First-principles data

PBEsol gives CoPV (Pnma, orthorhombic) a density of 7.05 g/cm³ and a states at Fermi level of 0.95 per eV per atom. r²SCAN predicts that L12 Fe3Ga (Pm-3m) has a density of 8.16 g/cm³, an energy above competing phases of -26 meV/atom, a cohesive energy of 4.33 eV/atom and a states at Fermi level of 0.39 per eV per atom. LDA predicts that IrLi3 (Fm-3m, cubic) has a density of 7.23 g/cm³ and a states at Fermi level of 0.15 per eV per atom. r²SCAN gives B3N3O4Si2 (P1, triclinic) a density of 2.39 g/cm³, an energy above competing phases of 37 meV/atom and a cohesive energy of 6.63 eV/atom. r²SCAN predicts that La6ThY (Fm-3m, cubic) has a density of 6.71 g/cm³, a cohesive energy of 4.17 eV/atom and a states at Fermi level of 1.748 per eV per atom. PBEsol predicts that B2Rh3Sc (P-62m, hexagonal) has a density of 8.40 g/cm³ and a states at Fermi level of 0.40 per eV per atom. r²SCAN predicts that Co2Ge2Th (P4/nmm, tetragonal) has a density of 10.00 g/cm³, an energy above competing phases of 47 meV/atom, a cohesive energy of 5.15 eV/atom and a states at Fermi level of 0.67 per eV per atom. r2SCAN+D4 predicts that AgCuI2 (P-4m2) has a density of 5.76 g/cm³ and an energy above competing phases of 27 meV/atom. r²SCAN predicts that ditantalum pentoxide (Ta2O5) (I-4m2, tetragonal) has a density of 7.55 g/cm³, an energy above competing phases of 61 meV/atom and a cohesive energy of 7.33 eV/atom. In the lab, Ta2O5 (phase not stated) shows a cohesive energy of 7.16 eV per atom (atomization enthalpy at 298 K, from measured heats, thermochemical cycle). In the lab, Ta2O5 (rhombic) shows a density of 8.2 g/cm³. r²SCAN gives BaCsSn4 (F-43m, cubic) a density of 6.19 g/cm³, an energy above competing phases of 147 meV/atom, a cohesive energy of 2.98 eV/atom and a states at Fermi level of 0.51 per eV per atom. r²SCAN predicts that O40SSi9Zn19 (P1, triclinic) has a density of 4.53 g/cm³, an energy above competing phases of 50 meV/atom and a cohesive energy of 4.86 eV/atom. r²SCAN gives H4IrSr2 (I4/mmm, tetragonal) a density of 5.70 g/cm³, an energy above competing phases of -4 meV/atom, a cohesive energy of 3.54 eV/atom and a states at Fermi level of 0.28 per eV per atom. r²SCAN predicts that L12 PdPt3 has a density of 18.91 g/cm³, an energy above competing phases of -9 meV/atom, a cohesive energy of 5.31 eV/atom and a states at Fermi level of 1.55 per eV per atom. r2SCAN+rVV10 predicts that tungsten(IV) sulfide (WS2) (P31m, trigonal) has a density of 7.32 g/cm³ and a cohesive energy of 5.58 eV/atom. Measurements on WS2 (P63/mmc) find a density of 7.51 g/cm³ and a cohesive energy of 5.78 eV per atom. r²SCAN gives InNbZr2 (P4/mmm, tetragonal) a density of 7.59 g/cm³, a cohesive energy of 5.27 eV/atom and a states at Fermi level of 0.875 per eV per atom. r²SCAN gives N4ReSi2 (R3m, rhombohedral) a density of 6.65 g/cm³, an energy above competing phases of 143 meV/atom, a cohesive energy of 5.88 eV/atom and a states at Fermi level of 0.09 per eV per atom. r2SCAN+rVV10 gives palladous bromide (PdBr2) (Pnnm, orthorhombic) a density of 5.59 g/cm³ and a cohesive energy of 2.84 eV/atom. Experiment gives PdBr2 (P21/c) a density of 5.17 g/cm³ (289 K) and a cohesive energy of 2.47 eV per atom (heats of formation). r²SCAN gives KTh2V3O12 (I41/a) a density of 5.87 g/cm³, an energy above competing phases of 16 meV/atom and a cohesive energy of 6.49 eV/atom. r2SCAN+rVV10 gives zinc diphosphide (ZnP2) (I4122, tetragonal) a density of 3.84 g/cm³, an energy above competing phases of 90 meV/atom and a cohesive energy of 3.15 eV/atom. Measurements on ZnP2 (phase not stated) find a density of 3.51 g/cm³. r2SCAN+rVV10 gives ScNiSi (Pnma) a density of 4.99 g/cm³, an energy above competing phases of -45 meV/atom, a cohesive energy of 5.57 eV/atom and a states at Fermi level of 0.43 per eV per atom. r²SCAN gives Na2O3Ti (C2/c, monoclinic) a density of 2.96 g/cm³, an energy above competing phases of -19 meV/atom and a cohesive energy of 5.22 eV/atom. In experiments on Na2O3Ti (phase not stated), the density is 3.19 g/cm³. r²SCAN predicts that SrPo6Te2 (P4/nmm) has a density of 7.93 g/cm³, an energy above competing phases of 60 meV/atom, a cohesive energy of 2.56 eV/atom and a states at Fermi level of 0.33 per eV per atom. r²SCAN gives O4RbTlW (C2/m, monoclinic) a density of 6.17 g/cm³, an energy above competing phases of 4 meV/atom and a cohesive energy of 5.23 eV/atom. r²SCAN gives AgH2La (Cmcm, orthorhombic) a density of 6.92 g/cm³, an energy above competing phases of 120 meV/atom, a cohesive energy of 3.31 eV/atom and a states at Fermi level of 0.38 per eV per atom.